With DFT (r2SCAN), we obtain for the (100) surface of PbW2Re2O12 (space group Fmmm) (another cut) a surface energy of 1.77 J/m2. With hybrid DFT (HSE06), we obtain for Bi2MgB4O10 (space group P21/c) an energy of formation of -2.17 eV/atom. With DFT (r2SCAN), we obtain for the V3MoN4(100) surface (space group P-4m2) a surface energy of 1.36 J/m2. With r2SCAN+rVV10, we obtain for the ordered Hg0.2Zn0.8Te(101) surface (space group P21) a surface energy of 0.35 J/m2.